First-principles data

When Co2PdSe6 (C2/m) is calculated with r2SCAN+rVV10, the formation energy per atom is -0.3 eV atom⁻¹.